When LaVNiP2 (I-4m2) is calculated with DFT-r2SCAN, the net spin moment is 0.4 Bohr magnetons per atom. We ran r2SCAN+rVV10 on TlRb$_2$CsCl$_6$ (R-3, no. 148) and found that its d$_{NN}$(Tl–Cl) is 2.60 angstrom, its d$_{NN}$(Rb–Cl) is 3.27 angstrom and its d$_{NN}$(Cs–Cl) is 3.35 angstrom. We ran DFT-r2SCAN on GaAgY (P-6m2, no. 187) and found that its g(E$_F$) is 0.33 per eV per atom. We ran DFT-r2SCAN on InAuRa$_2$O$_4$ (P4/mmm, no. 123) and found that its calculated min. direct gap is 1.98 eV and its calculated band gap in the presence of spin-orbit coupling is 1.76 eV. We ran DFT-r2SCAN on RhRbCs$_2$F$_6$ (Fm-3m, no. 225) and found that its energy above hull (E$_{hull}$) is 0.0 meV per atom, its crystal binding energy relative to isolated atoms is 3.92 eV atom⁻¹ and its crystal density is 4.77 g cm⁻³. We ran DFT-r2SCAN on In$_2$Rh$_3$Ti$_2$ (R-3m, no. 166) and found that its ρλ figure of merit along the worst transport axis is 24.5 ×10⁻¹⁶ Ω m². When Ni$_3$CoLa$_2$As$_4$ (P-4m2, no. 115) is calculated with DFT-r2SCAN, the DOS-weighted average of E − E$_F$ over occupied Ni 3d states is -2.17 eV, the number of electrons in occupied 4s states per As atom is 1.6, the DOS-weighted average of E − E$_F$ over occupied As 4s states is -11.66 eV, the number of electrons in occupied 4p states per As atom is 3.7 and the DOS-weighted average of E − E$_F$ over occupied As 4p states is -4.07 eV. When SnGd$_2$I$_2$ (P-3m1, no. 164) is calculated with r2SCAN+rVV10 shifted to the HSE06 gap, the refractive index n (λ → ∞) is 3.73, the ε$_{inf}$ is 13.9, the RI at 589 nm is 2.13, the long-wavelength birefringence is 1.149, the Δn at 589 nm is 1.515 and the direct-transition absorption onset at α = 1 × 10⁴ cm⁻¹ is 0.71 eV. We ran r2SCAN+rVV10 on AlTe (P63/mmc) and found that its second-order elastic constant C$_{11}$ is 76.6 GPa, its second-order elastic constant C$_{12}$ is 20.5 GPa, its second-order elastic constant C$_{13}$ is 8.1 GPa, its second-order elastic constant C$_{33}$ is 29.4 GPa and its second-order elastic constant C$_{44}$ is 7.9 GPa. When HfGe (Cmcm, no. 63) is calculated with DFT-r2SCAN, the Bader partial charge averaged over Hf sites is 1.38 e and the Bader partial charge averaged over Ge sites is -1.38 e. We ran r2SCAN+rVV10 on Rb3Np2ZrSe6 (C2/m) and found that its Np 6d partial density of states at the Fermi level per eV per Np atom is 0.23, its Np 5f partial density of states at the Fermi level per eV per Np atom is 0.22, its Zr 4d partial density of states at the Fermi level per eV per Zr atom is 1.62 and its Se 4p partial density of states at the Fermi level per eV per Se atom is 0.049. We ran DFT-r2SCAN on RhRu$_2$V$_5$ (I4/mmm, no. 139) and found that its d$_{NN}$(V–Rh) is 2.59 angstrom, its d$_{NN}$(V–Ru) is 2.59 angstrom and its shortest V–V bond length is 2.59 angstrom. When La2OBr3 (C2/m) is calculated with r2SCAN+rVV10 shifted to the HSE06 gap, the calculated excess of the optical onset over the energy gap is 0.06 eV, the direct-transition absorption onset at α = 10 × 10⁴ cm⁻¹ is 1.60 eV, the direct-transition absorption coefficient α(589 nm) is 21 per μm and the ideal solar cell efficiency for a 0.5 μm thick absorber with direct absorption only is 29.7 %. We ran DFT-r2SCAN on Tl$_3$K$_2$CsF$_6$ (C2/m, no. 12) and found that its number of electrons in occupied 5p states per Cs atom is 5.9, its Cs 5p-band center vs. VBM (occupied states) is -6.56 eV, its number of electrons in occupied 3p states per K atom is 6.0, its K 3p-band center vs. VBM (occupied states) is -11.40 eV, its number of electrons in occupied 6s states per Tl atom is 1.8 and its Tl 6s-band center vs. VBM (occupied states) is -2.78 eV. When NbIrSi (P21/m) is calculated with DFT-r2SCAN, the ħω_p is 1.90 eV, the root-mean-square Fermi velocity is 2.22 ×10⁵ m/s, the product of resistivity and mean free path is 33.3 ×10⁻¹⁶ Ω m², the smallest principal plasma frequency is 1.29 eV, the maximum plasma frequency is 2.66 eV and the ρλ along the most favorable axis is 18.5 ×10⁻¹⁶ Ω m². We ran r2SCAN+rVV10 on Pu$_2$ThNa$_3$Se$_6$ (C2/m, no. 12) and found that its enthalpy of formation is -1.8 eV atom⁻¹. When CuPtFe$_2$ (I4/mmm, no. 139) is calculated with DFT-r2SCAN, the V/N is 13 A^3/atom. When MgAg7Ga2Sn2 (Cmmm) is calculated with DFT-r2SCAN, the EFG V$_{zz}$ (Mg) is 0.14 ×10²¹ V/m², the electric field gradient asymmetry η at the magnesium nucleus is 0.26, the unsigned quadrupole coupling constant (QCC) of Mg is 0.677 MHz, the highest zero-field quadrupole resonance frequency of the Mg nuclei is 0.200 MHz, the EFG V$_{zz}$ (Ga) is 0.42 ×10²¹ V/m² and the electric field gradient asymmetry η at the gallium nucleus is 0.19. We ran DFT-r2SCAN on PtNa$_2$O$_2$ (Immm, no. 71) and found that its ΔE(VB1–VB2) is 1.03 eV. When RbMgAlS3 (Cmcm) is calculated with DFT-r2SCAN, the electron effective mass along the a axis is 0.22 m_e, the m$_e$* along c is 0.97 m_e and the m$_e$* along b is 1.3 m_e. We ran DFT-r2SCAN on K2ZnH4 (Pnma) and found that its second-order elastic constant C$_{44}$ is 13.1 GPa, its second-order elastic constant C$_{55}$ is 13.9 GPa and its second-order elastic constant C$_{66}$ is 14.0 GPa. When CuBeGaSe3 (Cm) is calculated with DFT-r2SCAN, the second-order elastic constant C$_{44}$ is 45.1 GPa, the second-order elastic constant C$_{55}$ is 41.3 GPa, the second-order elastic constant C$_{66}$ is 29.5 GPa, the second-order elastic constant C$_{15}$ is -1.9 GPa, the second-order elastic constant C$_{25}$ is -10.5 GPa and the second-order elastic constant C$_{35}$ is 15.6 GPa. When CoAcSr$_2$O$_5$ (I4/mcm, no. 140) is calculated with r2SCAN+U, the highest spin moment in any atom-centred sphere is 2.75 μ_B. We ran r2SCAN+rVV10 on C$_8$H$_4$Br$_3$N (P2$_1$/c, no. 14) and found that its hole eff. mass (c direction) is 5.0 m_e and its m*$_h$,b is 19 m_e. When ZnSrGe$_2$O$_6$ (C2/c, no. 15) is calculated with DFT-r2SCAN, the mean Bader basin volume V$_{Bader}$ of Sr is 16.8 Å^3, the mean Bader basin volume V$_{Bader}$ of Zn is 11.9 Å^3, the mean Bader basin volume V$_{Bader}$ of Ge is 8.1 Å^3 and the mean Bader basin volume V$_{Bader}$ of O is 16.6 Å^3. We ran r2SCAN+U+rVV10 shifted to the HSE06 gap on CoN$_4$H$_{10}$S$_2$O$_8$ (P-1, no. 2) and found that its refractive index at 27° from [001] at a wavelength of 589 nm is 1.63, its refractive index at 589 nm for light polarized at 46° to b is 1.64 and its principal refractive index at 589 nm (35° from a) is 1.65. When Hg$_3$(SO$_4$)$_2$(OH)$_2$·H$_2$O (C2/c, no. 15) is calculated with r2SCAN+rVV10, the first-order pressure coefficient of the electronic gap is 2.0 meV/GPa, the calculated hydrostatic deformation potential of the gap (dE_g/dlnV) is -0.09 eV, the calculated direct-gap volume deformation potential a$_V$ is -0.40 eV and the hydrostatic bulk modulus is 48.0 GPa. When Al$_2$Y$_6$La (C2/m, no. 12) is calculated with DFT-r2SCAN, the net spin moment is 0.0 Bohr magnetons per atom. We ran r2SCAN+rVV10 on Np$_2$YNa$_3$Se$_6$ (C2/m, no. 12) and found that its J$_s$ is 0.30 T. When Pd$_2$SbO$_6$ (P4$_2$/mnm, no. 136) is calculated with DFT-r2SCAN, the real part of the relative permittivity at 633 nm is 4.4 and the absorptive part ε$_2$ of the complex permittivity for 633 nm light is 3.0. We ran r2SCAN+U on CaFe2O4 (Pmmn) and found that its enthalpy of formation is -2.1 eV atom⁻¹. Experiment gives CaFe2O4 (Pnma) a formation enthalpy of -1479.5 kJ/mol, or -2.1906 eV/atom (298 K). When PdNi$_2$S$_4$ (Fd-3m, no. 227) is calculated with DFT-r2SCAN, the d$_{NN}$(Ni–S) is 2.28 angstrom and the d$_{NN}$(Pd–S) is 2.32 angstrom.